First-principles data

compound & case & theory & remark & result \\
\hline
α-cristobalite SiO$_2$(101) slab terminated by 4.9 single Si–OH groups per nm² of surface & etch step (*O)3SiF + H2O(g) + H2O(g) → (*O)2SiF(OH) + *OH + H2O(g) (H2O breaking the Si-O back bond, with a second H2O as the proton's relay), periodic slab with a lateral area of 1.63 nm² & HSE06-D3(BJ)//r2SCAN+rVV10 with a CCSD(T) cluster correction & not checked against measurements & energy of co-adsorption of both molecules prior to reaction (exothermic negative) -1.09 eV; E(separated products) − E(separated reactants) 0.42 eV; ΔE (separated reactants → adsorbed products) 0.03 eV \\
Si(100)-(2×1), with one H on each dimer atom & etch step (*Si)2(*SiH)SiF + HF(g) + NH3(g) → (*Si)(*SiH)SiF2 + *SiH + NH3(g) (HF breaking the Si-Si back bond, with NH3 as the proton's relay), 1.18 nm² cell & r2SCAN+rVV10 & not checked against measurements & E$_{ads}$ of both molecules together before reaction (negative if bound) -1.08 eV; E$_{rxn}$, isolated reactants to isolated products -0.87 eV; ΔE$_{rxn}$ (separated reactants → adsorbed products, before desorption) -1.15 eV; ΔE$_{des}$ of the gaseous product 0.28 eV \\